Calculated properties

Crystal & Case & Theory & Remark & Arrhenius activation energy of the reaction from the adsorbed state (400 °C) [eV] & Log10 of the prefactor of the reaction from the adsorbed state in s⁻¹ (400 °C) & Log10 of the rate constant of the reaction from the adsorbed state in s⁻¹ (400 °C) & Log10 of the reverse rate constant in s⁻¹ (400 °C) & Log10 of the forward rate per site in s⁻¹, ignoring the reverse reaction (400 °C) \\
\hline
amorphous Si3N4 with 4.3×10¹⁴ cm⁻² NH2 and 4.3×10¹⁴ cm⁻² NH & reaction MoO2Br2 → MoO2Br2* (in which the surface's Si-N bond parts) at a full inhibitor layer of acetic acid (bound by AcOH + NH2* → C2H3O2* + NH3; 4.3 per nm²), at a gas pressure of 10 Pa, in a 1.16 nm² simulation cell & transition-state theory on r²SCAN+rVV10 & not checked against measurements; its edge-sharing tetrahedra may be unusually reactive; one patch of a glass that a learned potential made; the slab has a lower form; with estimated vibrations & 1.04 & 12.5 & 4.7 & 3.6 & -1.5 \\